Formula & Case & Functional & Remark & Result \\
\hline
polar orthorhombic (Pca21) Hf0.5Zr0.5O2 with Ti on 6.25% of the cation sites & (001) film at 0% biaxial strain, one quasi-random Hf15Zr15Ti2O64 cell & r2SCAN+rVV10 & - & average Born effective charge of Ti 5.24 e; average Born effective charge of Hf 5.27 e; average Born effective charge of Zr 5.35 e; average Born effective charge of O -2.65 e \\
tetragonal P42/nmc ZrO$_{2}$ with Ti substituting 6.25% of the cations & Zr$_{30}$Ti$_{2}$O$_{64}$ SQS supercell, one configuration, matched to the polar phase's (111) plane at -2% biaxial strain, own lowest-energy orientation & r2SCAN+rVV10 & - & average Born effective charge of Ti 5.13 e; average Born effective charge of Zr 5.43 e; average Born effective charge of O -2.70 e \\
tetragonal P42/nmc HfO$_{2}$ with Ti substituting 6.25% of the cations & Hf$_{30}$Ti$_{2}$O$_{64}$ SQS supercell, one configuration, matched to the polar phase's (111) plane at +1% biaxial strain, own lowest-energy orientation & r2SCAN+rVV10 & the tetragonal cell is distorted, and is tetragonal only on average & average Born effective charge of Ti 5.19 e; average Born effective charge of Hf 5.26 e; average Born effective charge of O -2.63 e \\